Computed values

crystal	symmetry	case	theory	remark	work function Φ [eV]
α′-Ag$_3$In	#221	(311) surface plane, film 6.2 angstroms in thickness	WC	-	4.06
Nb1 S2	-	Se substitutional on S in a sheet, substituted fraction x = 1/24	PBEsol	-	5.36
Mg4 Ni1 Rh1	#97	(100) surface plane, film 9.3 angstroms in thickness	HSE06	-	3.42
Ti3Ir2Pt	-	(101) film, about 11 Å thick ({301} on the underlying tetragonal axes), with Ni for the outermost Ir	r²SCAN	-	4.17
Rh2 Sn1 Y3	-	slab model of the (101) surface, ca. 10 Å thick, in the ordered crystal's own setting, outermost Rh sites occupied by Co	r²SCAN	-	3.27
Hf1 N4 Sc5	-	slab model of the (100) surface, roughly 13 angstroms thick, using the ordered phase's crystallographic axes	PBEsol	-	2.74
Co2 Ir1 W1	-	slab model of the (010) surface, t$_{film}$ ≈ 9 Å, surface ∥ parent {10-10}_hex, Rh replacing the outermost Ir	PBEsol	-	4.93
Mo2 S3 Se3 Ta1	#8	freestanding sheet, 1-layer	r2SCAN-L	doubtful	5.54
Mn1 Sn2 Y6	#189	(10$\bar{1}$0) surface plane, film 14.0 angstroms in thickness	HSE06	-	3.06
TiNb2Mn3	P4/mmm	(110) surface, 6.4 Å film	PBEsol	-	4.60
θ-Al2Cu	I4/mcm	(101) surface, 7.5 Å film	LDA	-	4.70
Sn2 V1	#140	(101) surface plane, film 10.3 angstroms in thickness	r²SCAN	-	4.37
Ta1 Ti1	#129	(100) surface plane, film 11.4 angstroms in thickness	r2SCAN+SOC	-	3.56
Al4 Co1 Ir5	-	slab model of the (110) surface, approximately 8 Å thick, with Ni on the outermost Co sites	HISS	-	4.99
Ag1 F6 Te1	#225	(110) surface plane, film 9.1 angstroms in thickness	r2SCAN+SOC	doubtful	6.41
Cu8 In1	#139	(100) surface plane, film 3.9 angstroms in thickness	BEEF-vdW	doubtful	4.41